Computed values

vdW-DF-C09 gives Cu3CoNi2P3 (Amm2, no. 38) (-1% equibiaxial strain in (010)) a volume of 11.5 Å³ per atom.
SCAN predicts that AgAsS2 (R-3m, no. 166) has a calculated smallest direct gap of 1.288 eV. Measurements on AgAsS2 (phase not stated) find a smallest direct gap of 2.14 eV (293 K, photoconductivity spectral maximum).
HSE06+D3(BJ)-ATM gives LuSiGeNbO8 (I-4m2) (at 2 GPa) a calculated band gap of 4.44 eV.
CHGNet 0.3.0 (machine-learned potential) gives HfTiN2 (P-6m2, no. 187) (-3% equibiaxial strain in (10-10)) a volume of 10.7 Å³ per atom.